{"compound": "Ge–Se bond oxidation in GeH₂(OH)-SeGeH₃ (GeSe cluster model) by aqueous H₂O₂", "system": "explicit solvation by 3 extra waters, 1 molar etchant, oxidation in more than one elementary step", "method": "ωB97M-V/SMD//B3LYP-D4", "remark": "this method missed its lab check; probably too high, as this functional overestimates saddles with a long O-O bond", "ΔG_TS1 relative to infinitely separated reactants (Se-O made, O-O broken, 2 H transferred), 25 °C [kJ mol⁻¹]": 143.0}
{"compound": "combined attack of HF and H₃O⁺ on a NbO(OH)₂-ONbO(OH)₂ cluster representing Nb₂O₅ with Nb–O bond rupture in aqueous medium", "system": "1 M pre-complexed etchant, +3 explicit H2O, new metal-ligand bond forms first", "method": "r²SCAN-D4/SMD//B3LYP-D4", "remark": "this method missed its lab check; includes the metal's uptake of water; the metal may hold too few waters; forms with a further bridge, which can be much lower, were left out", "ΔG at 25 °C from the separated reactants to the first transition state (Nb–F bond formation with hydrogen transfer) [kJ mol⁻¹]": -26.1, "intermediate free energy referenced to the free reactants (bond not yet broken, entering group other than water bonded to the metal, 25 °C) [kJ mol⁻¹]": -78.6, "ΔG_TS2 relative to the free reactants (Nb-O breaking, T = 25 °C) [kJ mol⁻¹]": -39.9, "product-complex free energy at 25 °C, referenced to the free reactants [kJ mol⁻¹]": -64.4}
{"compound": "cleavage of the Zr–O bond of the zirconium silicate cluster model Zr(OH)₃-OSi(OH)₃ by HF₂⁻ in water", "system": "3 additional explicit water molecules, 1 M etchant, pathway in which the metal first binds the incoming group", "method": "LC-ωPBE-D3(BJ)/SMD//B3LYP-D4", "remark": "this method missed its lab check; includes the metal's uptake of water; the metal may hold too few waters; forms with a further bridge, which can be much lower, were left out", "ΔG of TS1 for Zr-F bond formation at 25 °C with respect to the separate reactants [kJ mol⁻¹]": -12.9}
{"compound": "In–P bond cleavage in InCl₂(H₂O)-PH₂ (a cluster model of InP) by HF in aqueous solution", "system": "3 additional explicit water molecules, 1 M etchant, pathway in which the metal first binds the incoming group", "method": "PBE0-D3(BJ)/SMD//B3LYP-D4", "remark": "this method missed its lab check; includes the metal's uptake of water; the metal may hold too few waters", "ΔG(TS1) vs. separated reactants (H transfer, 25 °C) [kJ mol⁻¹]": 62.8, "relative Gibbs free energy of INT1 vs. separated reactants (bond intact, no new non-water group on the metal, 25 °C) [kJ mol⁻¹]": 18.8}
{"compound": "aqueous-phase attack of H2O on the oxide of SiGe (modeled by the Ge(OH)₃-OSiH₃ cluster) with rupture of the Ge–O bond", "system": "associative mechanism, in pure water, 2 extra water molecules treated explicitly", "method": "ωB97M-V/C-PCM//B3LYP-D4", "remark": "this method missed its lab check; in ωB97M-V/SMD it lies below a neighboring minimum, so is no barrier from that side", "ΔG of TS1 for Ge-O bond formation at 25 °C with respect to the separate reactants [kJ mol⁻¹]": 19.7, "TS2 free energy vs. free reactants (2 H transfers, 25 °C) [kJ mol⁻¹]": 61.5, "ΔG(isolated reactants → Ge–O cleavage TS4) at 25 °C [kJ mol⁻¹]": 39.2}
{"compound": "aqueous cleavage of the Ge-Ge bond of Ge(OGeH3)2(GeH3)-GeH3 (a cluster model of germanium under its native oxide) by F⁻", "system": "extra explicit H2O: 3, etchant: 1 mol/L, pathway: direct, no adduct", "method": "LC-ωPBE-D3(BJ)/SMD//B3LYP-D4", "remark": "this method missed its lab check; no saddle was found, so a constrained structure stands in for it", "ΔG‡ of the first step (concerted Ge–F formation and Ge–Ge cleavage) measured from the separated reactants at 25 °C [kJ mol⁻¹]": 134.8}
{"compound": "aqueous-phase hydrolysis of the Si-C linkage by H₃O⁺ in the Si(OH)₃-CH₃ cluster representing a low-κ organosilicate dielectric", "system": "no explicit water beyond the model, etchant concentration 1 mol·L⁻¹, direct mechanism, no adduct formed", "method": "ωB97M-V/C-PCM//B3LYP-D4", "remark": "this method missed its lab check; with so few waters the separated reactants lie too high, so the etchant seems too reactive", "ΔG(TS1) vs. separated reactants (H transfer, 25 °C) [kJ mol⁻¹]": 108.6, "free energy ΔG_int at 25 °C of the reaction intermediate prior to bond scission relative to the free reactants [kJ mol⁻¹]": 75.5, "Gibbs energy of the second transition state relative to the separated reactants (Si-O forms and Si-C breaks, 25 °C) [kJ/mol]": 88.2, "product-complex free energy at 25 °C, referenced to the free reactants [kJ mol⁻¹]": -54.3}
{"compound": "Hf–O scission reaction between H₃PO₄ and a water-solvated hafnium silicate cluster (Hf(OH)₃-OSi(OH)₃)", "system": "3 additional explicit water molecules, 1 M etchant, pathway in which the metal first binds the incoming group", "method": "PBE0-D3(BJ)/SMD//B3LYP-D4", "remark": "this method missed its lab check; includes the metal's uptake of water; the metal may hold too few waters; forms with a further bridge, which can be much lower, were left out", "ΔG of TS1 for Hf-O bond formation at 25 °C with respect to the separate reactants [kJ mol⁻¹]": -21.9, "product-complex free energy at 25 °C, referenced to the free reactants [kJ mol⁻¹]": -60.2}
{"compound": "scission by HF(aq) with H₃PO₄(aq) of the Si–N bond in the Si(NH₂)F₂-NHSiH₃ cluster model of SiN_x", "system": "extra explicit H2O: 3, etchant: 1 mol/L, preassociated, mechanism: associative", "method": "ωB97M-V/SMD//B3LYP-D4", "remark": "this method missed its lab check; no saddle was found, so a constrained structure stands in for it", "ΔG at 25 °C from the separated reactants to the first transition state (Si–O bond formation with hydrogen transfer) [kJ mol⁻¹]": 43.4}
{"compound": "Ge–Ge bond-breaking reaction of NH₄⁺/HF₂⁻ with GeH(GeH₃)₂-GeH₃, a cluster model for germanium, in water", "system": "direct mechanism with no adduct intermediate, 3 additional explicit waters, preformed etchant complex at 1 mol/L", "method": "r²SCAN-D4/SMD//B3LYP-D4", "remark": "this method missed its lab check; no saddle was found, so a constrained structure stands in for it", "ΔG‡ of the first step (concerted Ge–F formation and Ge–Ge cleavage) measured from the separated reactants at 25 °C [kJ mol⁻¹]": 157.9}
{"compound": "Cd–S bond oxidation in Cd(OH)(H₂O)₂-SH (CdS cluster model) by aqueous Br₂", "system": "explicit solvation by 3 extra waters, 1 molar etchant, oxidation in more than one elementary step", "method": "ωB97M-V/SMD//B3LYP-D4", "remark": "this method missed its lab check; no saddle was found, so a constrained structure stands in for it; includes the metal's uptake of water; the metal may hold too few waters", "ΔG of TS1 for S-Br bond formation at 25 °C with respect to the separate reactants [kJ mol⁻¹]": 10.4}
{"compound": "aqueous TaO(OH)₂-OTaO(OH)₂ + HF₂⁻ reaction (Ta–O cleavage, Ta₂O₅ cluster model)", "system": "2 additional explicit water molecules, 1 M etchant, pathway in which the metal first binds the incoming group", "method": "ωB97M-V/SMD//B3LYP-D4", "remark": "this method missed its lab check; in ωB97M-V/SMD it lies below a neighboring minimum, so is no barrier from that side; includes the metal's uptake of water; the metal may hold too few waters; forms with a further bridge, which can be much lower, were left out", "ΔG at 25 °C from the separated reactants to the first transition state (Ta–F bond formation with hydrogen transfer) [kJ mol⁻¹]": -45.8}
{"compound": "Si–H bond-breaking reaction of the model silicon cluster Si(SiH₃)F₂-H with NH₂O⁻ in water", "system": "extra explicit waters: 3, etchant: 1 M, mechanism: associative", "method": "LC-ωPBE-D3(BJ)/SMD//B3LYP-D4", "remark": "this method missed its lab check; in ωB97M-V/SMD it lies below a neighboring minimum, so is no barrier from that side", "ΔG at 25 °C from the separated reactants to the first transition state (Si–O bond formation with hydrogen transfer) [kJ mol⁻¹]": 25.7}
{"compound": "aqueous-phase rupture of the Ge–O linkage in Ge(OH)F₂-OSiH₃, a cluster mimicking the oxide on SiGe, by the HF₂⁻ anion", "system": "extra explicit waters: 3, etchant: 1 M, mechanism: associative", "method": "ωB97M-V/C-PCM//B3LYP-D4", "remark": "this method missed its lab check; in ωB97M-V/SMD it lies below a neighboring minimum, so is no barrier from that side", "ΔG at 25 °C from the separated reactants to the first transition state (Ge–F bond formation with hydrogen transfer) [kJ mol⁻¹]": 14.5, "relative Gibbs energy of the third transition state (hydrogen transfer, 25 °C, separated reactants = 0) [kJ mol⁻¹]": -48.8}
{"compound": "the aqueous cleavage of the Si-H bond of Si(SiH3)3-H (a cluster model of silicon) by HF", "system": "6 further explicit waters, etchant at 1 mol/L, associative path", "method": "ωB97M-V/SMD//B3LYP-D4", "remark": "this method missed its lab check; in ωB97M-V/SMD it lies below a neighboring minimum, so is no barrier from that side", "free energy of TS1 with respect to the isolated reactants at 25 °C (Si–F formation with 2 H transfers) [kJ mol⁻¹]": 71.9}
{"compound": "Si–Si bond breaking by NH₃ attack on Si(SiH₃)₂(OH)-SiH₃ in water (cluster model for Si)", "system": "extra explicit waters: 3, etchant: 1 M, mechanism: associative", "method": "ωB97M-V/SMD//B3LYP-D4", "remark": "this method missed its lab check; no saddle was found, so a constrained structure stands in for it", "ΔG of TS1 for Si-N bond formation at 25 °C with respect to the separate reactants [kJ mol⁻¹]": 57.1, "free energy of the second transition state (Si–Si bond breaking) with respect to the isolated reactants at 25 °C [kJ mol⁻¹]": 117.1}
{"compound": "cleavage of the Ge–Ge bond in the Ge cluster model GeH(OH)₂-GeH₃ by aqueous NH₂O⁻", "system": "extra explicit waters: 3, etchant: 1 M, mechanism: associative", "method": "LC-ωPBE-D3(BJ)/SMD//B3LYP-D4", "remark": "this method missed its lab check; no saddle was found, so a constrained structure stands in for it", "ΔG of TS1 for Ge-O bond formation at 25 °C with respect to the separate reactants [kJ mol⁻¹]": 21.6}
{"compound": "Si–N bond-breaking reaction between HF₂⁻ and a cluster mimicking silicon nitride (SiF₃-NHSiH₃) under aqueous conditions", "system": "extra explicit waters: 6, etchant: 1 M, mechanism: associative", "method": "r²SCAN-D4/SMD//B3LYP-D4", "remark": "this method missed its lab check; in ωB97M-V/SMD it lies below a neighboring minimum, so is no barrier from that side; the vibrations don't confirm a saddle", "ΔG of TS1 for Si-O bond formation at 25 °C with respect to the separate reactants [kJ mol⁻¹]": 35.8}
{"compound": "Si-Si bond cleavage in SiF₃-SiH₂PH₂ by OH⁻ in aqueous solution (P-doped Si cluster model)", "system": "extra explicit waters: 3, etchant: 1 M, mechanism: associative", "method": "ωB97M-V/C-PCM//B3LYP-D4", "remark": "this method missed its lab check; no saddle was found, so a constrained structure stands in for it", "ΔG at 25 °C from the separated reactants to the first transition state (Si–O bond formation with hydrogen transfer) [kJ mol⁻¹]": 41.5}
{"compound": "wet-etch reaction in which NH₂O⁻(aq) breaks the Si-Si bond of silicon native oxide modeled as a SiH(OSiH₃)₂-SiH₃ cluster", "system": "extra explicit waters: 3, etchant: 1 M, mechanism: associative", "method": "ωB97M-V/C-PCM//B3LYP-D4", "remark": "this method missed its lab check; in ωB97M-V/SMD it lies below a neighboring minimum, so is no barrier from that side", "ΔG at 25 °C from the separated reactants to the first transition state (Si–O bond formation with hydrogen transfer) [kJ mol⁻¹]": 20.1}
{"compound": "aqueous oxidation of the Si-H bond of Si(SiH₃)₂F-H (a cluster model of silicon) by H₂O₂ with HCl", "system": "nonconcerted oxidation, 3 additional explicit H₂O, 1 M preformed etchant complex", "method": "LC-ωPBE-D3(BJ)/SMD//B3LYP-D4", "remark": "this method missed its lab check; in ωB97M-V/SMD it lies below a neighboring minimum, so is no barrier from that side", "ΔG at 25 °C from the separated reactants to the first transition state (Si–O bond formation with hydrogen transfer) [kJ mol⁻¹]": 57.0}